Computed values

1. thermal ALD of Pt on Pt(111) from Pt(CH3)3Cp, then O2, then H2, doses: 10 Pa for 2 s then 100 Pa for 10 s then 100 Pa for 10 s, with 5 s purges: a mean-field microkinetic model on r2SCAN+rVV10//rev-vdW-DF2 (worse than guessing on published processes) (remark: this model missed its lab check; the precursor already loosens a ligand as it lands; the model has no sink for the precursor's carbon, so any that stays limits growth) lower bound of the atomic layer deposition temperature window, scanned over 50–400 °C 225 °C
2. Cu thermal ALD process [CuCl]3/SiH(CH$_3$)$_3$ on Cu(111), doses: 10 Pa for 2 s then 100 Pa for 10 s, with 5 s purges: a mean-field microkinetic model on optB88-vdW//rev-vdW-DF2 (worse than guessing on published processes) (remark: this model missed its lab check; growth may be false or begin too cold, as the functionals may put it too far downhill) lower bound of the atomic layer deposition temperature window, scanned over 50–400 °C 50 °C
3. thermal ALD of MoSi$_2$ on Mo/Si-terminated tetragonal MoSi$_2$(110) from MoF$_5$, then Si$_3$H$_8$, doses: 10 Pa for 2 s then 100 Pa for 10 s, with 5 s purges: a mean-field microkinetic model on rev-vdW-DF2 (worse than guessing on published processes) (remark: this model missed its lab check; growth from the precursor alone may be false; some by-products' volatility is assumed; by-products leave only because the model's crowding weakens their binding; a dose's limit may be the assumed depth at some temperatures; near this end, the outcome rests on a by-product's vapour pressure, which is very unsure) lower bound of the atomic layer deposition temperature window, scanned over 50–400 °C 100 °C
4. thermal Co ALD on Co(0001) with Co(iPr-amd)2 as the precursor and N$_2$O as the co-reactant, doses: 10 Pa for 2 s then 100 Pa for 10 s, with 5 s purges, iPr-amd: N,N'-diisopropylacetamidinate: a mean-field microkinetic model on rev-vdW-DF2 (worse than guessing on published processes) (remark: this model missed its lab check; may miss an oxide, with no Hubbard U; the precursor already loosens a ligand as it lands; the model has no sink for the precursor's carbon, so any that stays limits growth; saturation is unsure, as dense layers rebuild the surface; rests on which adsorbates are assumed to crowd each other; the precursor may go on decomposing, so the real window may end far lower; the film may be impure) lower bound of the atomic layer deposition temperature window, scanned over 50–400 °C 300 °C
5. thermal atomic layer deposition of rhodium on Rh(100) from (1,3-butadiene)(cyclopentadienyl)rhodium with H$_2$O as the co-reactant, doses: 10 Pa for 2 s then 100 Pa for 10 s, with 5 s purges: a mean-field microkinetic model on RPBE//rev-vdW-DF2 (worse than guessing on published processes) (remark: this model missed its lab check; the precursor already loosens a ligand as it lands; the model has no sink for the precursor's carbon, so any that stays limits growth; saturation is unsure, as dense layers rebuild the surface) lower bound of the atomic layer deposition temperature window, scanned over 50–400 °C 300 °C